Simulation summary

Task: estimate the GGA-PBEsol result for BeCd3S4 (space group I-42m).
Answer: hole mass (harmonic mean over directions) 0.368 m_e, shear modulus (Hill average) 24.78 GPa, Young's modulus (Hill average) 66.48 GPa, elastic constant C11 91.23 GPa and elastic constant C12 59.55 GPa

Task: estimate the rSCAN result for cubic perovskite SrSiO3 (biaxial ε∥ = -1%, (001) plane) (remark: doubtful).
Answer: hole mass (harmonic mean over directions) 0.932 m_e